Sc2Cu2C (R-3m) | vdW-DF2 | density of states within about 0.2 eV of the Fermi level 0.387 states/eV per atom
Mo2CGe (R3m), on the lattice of V2CGe | MS-B86bl | density of states within about 0.2 eV of the Fermi level 0.518 states/eV per atom | mean Fermi velocity 5.184 10⁵ m/s
CoGeN2 (P63/mmc) | N12 | density of states within about 0.2 eV of the Fermi level 0.732 states/eV per atom
NbSi3C3Sn (Pm) | GGA-PBEsol | density of states within about 0.2 eV of the Fermi level 0.360 states/eV per atom | shear modulus (Hill average) 77.14 GPa | Young's modulus (Hill average) 190.1 GPa | Poisson's ratio (Hill average) 0.232 | longitudinal speed of sound in a polycrystal 6.616 km/s | transverse speed of sound in a polycrystal 3.906 km/s